DFT results

4H-SiC, complex formed by beryllium replacing silicon and oxygen replacing carbon, ground-state structure at each charge state q
functional: r2SCAN
remark: not checked against measurements
lowest principal value of the elastic dipole (positive if it expands the crystal) (charge 0): -7.1 eV
middle principal value of the elastic dipole (positive if it expands the crystal) (charge 0): -6.2 eV
highest principal value of the elastic dipole (positive if it expands the crystal) (charge 0): 2.0 eV

rutile GeO$_2$ (No. 136), mercury replacing germanium, ground-state structure at each charge state q
functional: HSE06
remark: the supercell may bias an open shell's anisotropy; not checked against measurements
lowest principal value of the elastic dipole (positive if it expands the crystal) (charge -1, Fermi level at the valence band top): 16.2 eV
middle principal value of the elastic dipole (positive if it expands the crystal) (charge -1, Fermi level at the valence band top): 27.4 eV
highest principal value of the elastic dipole (positive if it expands the crystal) (charge -1, Fermi level at the valence band top): 33.2 eV

alpha-quartz SiO$_2$ (No. 154), complex formed by carbon replacing silicon and carbon replacing silicon, ground-state structure at each charge state q
functional: DD-r2SCAN
remark: depends on the cell's size; the pair may not be bound; not checked against measurements
lowest principal value of the elastic dipole (positive if it expands the crystal) (charge 0): -17.7 eV
middle principal value of the elastic dipole (positive if it expands the crystal) (charge 0): -15.3 eV
highest principal value of the elastic dipole (positive if it expands the crystal) (charge 0): -9.7 eV

hexagonal La2O3 (P-3m1), Hf on La's site next to interstitial O, in its lowest form at each charge
functional: HSEsol
remark: the supercell may bias an open shell's anisotropy; not checked against measurements
lowest principal value of the elastic dipole (positive if it expands the crystal) (charge +2, Fermi level at the valence band top): -1.2 eV
middle principal value of the elastic dipole (positive if it expands the crystal) (charge +2, Fermi level at the valence band top): 4.0 eV
highest principal value of the elastic dipole (positive if it expands the crystal) (charge +2, Fermi level at the valence band top): 10.5 eV

bixbyite In$_2$O$_3$, complex formed by gallium replacing indium and a native oxygen interstitial, ground-state structure at each charge state q
functional: r2SCAN
remark: not checked against measurements
lowest principal value of the elastic dipole (positive if it expands the crystal) (charge 0): -3.7 eV
middle principal value of the elastic dipole (positive if it expands the crystal) (charge 0): -0.9 eV
highest principal value of the elastic dipole (positive if it expands the crystal) (charge 0): 2.7 eV

wurtzite GaN, complex formed by beryllium replacing gallium and zinc replacing gallium, ground-state structure at each charge state q
functional: r2SCAN
remark: the pair may not be bound; not checked against measurements
lowest principal value of the elastic dipole (positive if it expands the crystal) (charge -2, Fermi level at the valence band top): -8.2 eV
middle principal value of the elastic dipole (positive if it expands the crystal) (charge -2, Fermi level at the valence band top): -7.5 eV
highest principal value of the elastic dipole (positive if it expands the crystal) (charge -2, Fermi level at the valence band top): -2.1 eV

monoclinic ZrO2 (P21/c), La on Zr's site next to interstitial H, in its lowest form at each charge
functional: HSE06
remark: not checked against measurements
lowest principal value of the elastic dipole (positive if it expands the crystal) (charge -2, Fermi level at the valence band top): 12.7 eV
middle principal value of the elastic dipole (positive if it expands the crystal) (charge -2, Fermi level at the valence band top): 17.4 eV
highest principal value of the elastic dipole (positive if it expands the crystal) (charge -2, Fermi level at the valence band top): 25.5 eV

hafnon (HfSiO$_4$), cobalt replacing hafnium, ground-state structure at each charge state q
functional: r2SCAN
remark: the supercell may bias an open shell's anisotropy; a doubtful electronic state; not checked against measurements
lowest principal value of the elastic dipole (positive if it expands the crystal) (charge 0): -8.5 eV
middle principal value of the elastic dipole (positive if it expands the crystal) (charge 0): -8.5 eV
highest principal value of the elastic dipole (positive if it expands the crystal) (charge 0): -5.5 eV

alpha-Al$_2$O$_3$, silver interstitial defect, ground-state structure at each charge state q
functional: r2SCAN
remark: the supercell may bias an open shell's anisotropy; not checked against measurements
lowest principal value of the elastic dipole (positive if it expands the crystal) (charge +2, Fermi level at the valence band top): 19.1 eV
middle principal value of the elastic dipole (positive if it expands the crystal) (charge +2, Fermi level at the valence band top): 22.4 eV
highest principal value of the elastic dipole (positive if it expands the crystal) (charge +2, Fermi level at the valence band top): 50.3 eV

diamond-cubic Ge (No. 227), complex formed by a substitutional silicon impurity and a hydrogen interstitial defect, ground-state structure at each charge state q
functional: DD-r2SCAN
lowest principal value of the elastic dipole (positive if it expands the crystal) (charge +1, Fermi level at the valence band top): 2.8 eV
middle principal value of the elastic dipole (positive if it expands the crystal) (charge +1, Fermi level at the valence band top): 2.8 eV
highest principal value of the elastic dipole (positive if it expands the crystal) (charge +1, Fermi level at the valence band top): 7.3 eV

cubic Y$_2$O$_3$, antimony replacing yttrium, ground-state structure at each charge state q
functional: HSE06
remark: not checked against measurements
lowest principal value of the elastic dipole (positive if it expands the crystal) (charge -2, Fermi level at the valence band top): 10.8 eV
middle principal value of the elastic dipole (positive if it expands the crystal) (charge -2, Fermi level at the valence band top): 14.8 eV
highest principal value of the elastic dipole (positive if it expands the crystal) (charge -2, Fermi level at the valence band top): 15.1 eV

wurtzite AlN (No. 186), complex formed by scandium replacing aluminum and an aluminum-site vacancy, ground-state structure at each charge state q
functional: DD-r2SCAN
remark: not checked against measurements
lowest principal value of the elastic dipole (positive if it expands the crystal) (charge -1, Fermi level at the valence band top): -0.2 eV
middle principal value of the elastic dipole (positive if it expands the crystal) (charge -1, Fermi level at the valence band top): 22.4 eV
highest principal value of the elastic dipole (positive if it expands the crystal) (charge -1, Fermi level at the valence band top): 22.9 eV

beta-Ga2O3 (C2/m), Cl on O's site next to Zn on Ga's site, in its lowest form at each charge
functional: r2SCAN
remark: not checked against measurements
lowest principal value of the elastic dipole (positive if it expands the crystal) (charge 0): 10.6 eV
middle principal value of the elastic dipole (positive if it expands the crystal) (charge 0): 13.4 eV
highest principal value of the elastic dipole (positive if it expands the crystal) (charge 0): 14.1 eV

diamond cubic Si, complex formed by a substitutional silver impurity and a hydrogen interstitial defect, ground-state structure at each charge state q
functional: HSE06
lowest principal value of the elastic dipole (positive if it expands the crystal) (charge +1, Fermi level at the valence band top): -2.5 eV
middle principal value of the elastic dipole (positive if it expands the crystal) (charge +1, Fermi level at the valence band top): 5.5 eV
highest principal value of the elastic dipole (positive if it expands the crystal) (charge +1, Fermi level at the valence band top): 14.3 eV

rhombohedral perovskite LaAlO$_3$, complex formed by calcium replacing lanthanum and magnesium replacing aluminum, ground-state structure at each charge state q
functional: r2SCAN
remark: rough, as the host's stress is far from linear; the pair may not be bound; not checked against measurements
lowest principal value of the elastic dipole (positive if it expands the crystal) (charge -2, Fermi level at the valence band top): 6.9 eV
middle principal value of the elastic dipole (positive if it expands the crystal) (charge -2, Fermi level at the valence band top): 7.2 eV
highest principal value of the elastic dipole (positive if it expands the crystal) (charge -2, Fermi level at the valence band top): 7.2 eV

zinc-blende GaP (No. 216), complex formed by oxygen replacing phosphorus and zinc replacing gallium, ground-state structure at each charge state q
functional: DD-r2SCAN
remark: the pair may not be bound; not checked against measurements
lowest principal value of the elastic dipole (positive if it expands the crystal) (charge -2, Fermi level at the valence band top): -15.8 eV
middle principal value of the elastic dipole (positive if it expands the crystal) (charge -2, Fermi level at the valence band top): -10.7 eV
highest principal value of the elastic dipole (positive if it expands the crystal) (charge -2, Fermi level at the valence band top): 2.4 eV

beta-Si$_3$N$_4$, complex formed by hafnium replacing silicon and a nitrogen-site vacancy, ground-state structure at each charge state q
functional: r2SCAN
remark: the supercell may bias an open shell's anisotropy; not checked against measurements
lowest principal value of the elastic dipole (positive if it expands the crystal) (charge 0): 9.2 eV
middle principal value of the elastic dipole (positive if it expands the crystal) (charge 0): 10.7 eV
highest principal value of the elastic dipole (positive if it expands the crystal) (charge 0): 11.7 eV

HfO2 (Pca21), La on Hf's site next to Ta on Hf's site, in its lowest form at each charge
functional: HSE06
remark: not checked against measurements
lowest principal value of the elastic dipole (positive if it expands the crystal) (charge 0): 11.5 eV
middle principal value of the elastic dipole (positive if it expands the crystal) (charge 0): 13.4 eV
highest principal value of the elastic dipole (positive if it expands the crystal) (charge 0): 20.6 eV

periclase (MgO), complex formed by aluminum replacing magnesium and fluorine replacing oxygen, ground-state structure at each charge state q
functional: DD-r2SCAN
remark: not checked against measurements
lowest principal value of the elastic dipole (positive if it expands the crystal) (charge 0): 6.6 eV
middle principal value of the elastic dipole (positive if it expands the crystal) (charge 0): 6.8 eV
highest principal value of the elastic dipole (positive if it expands the crystal) (charge 0): 19.1 eV

ordered Hf$_{0.5}$Zr$_{0.5}$O$_2$ (No. 7), complex formed by scandium replacing hafnium and tantalum replacing hafnium, alloy with ordered site occupancies, energetically preferred defect structure taken separately for each charge
functional: DD-r2SCAN
remark: not checked against measurements
lowest principal value of the elastic dipole (positive if it expands the crystal) (charge 0): -6.2 eV
middle principal value of the elastic dipole (positive if it expands the crystal) (charge 0): -4.4 eV
highest principal value of the elastic dipole (positive if it expands the crystal) (charge 0): -2.9 eV

ZrSiO4 (I41/amd), F on O's site next to P on Si's site, in its lowest form at each charge
functional: DD-r2SCAN
remark: not checked against measurements
lowest principal value of the elastic dipole (positive if it expands the crystal) (charge 0): 0.5 eV
middle principal value of the elastic dipole (positive if it expands the crystal) (charge 0): 2.5 eV
highest principal value of the elastic dipole (positive if it expands the crystal) (charge 0): 8.6 eV

zinc-blende InP (No. 216), complex formed by zirconium replacing indium and an indium-site vacancy, at the global minimum of its migration energy profile
functional: PBEsol
remark: the same calculation in r2SCAN missed its lab check
lowest principal value of the elastic dipole (positive if it expands the crystal) (charge -2, Fermi level at the valence band top): -11.1 eV
middle principal value of the elastic dipole (positive if it expands the crystal) (charge -2, Fermi level at the valence band top): -9.9 eV
highest principal value of the elastic dipole (positive if it expands the crystal) (charge -2, Fermi level at the valence band top): -9.7 eV